formula & space group & case & theory & computed band gap Eg [eV] \\
\hline
MgZnSe2 & P-4m2 & 3 + 3 superlattice & RS-DDH & 3.00 \\
ZnInF6 & R-3 & - & r2SCAN+D3(BJ) & 0.00 \\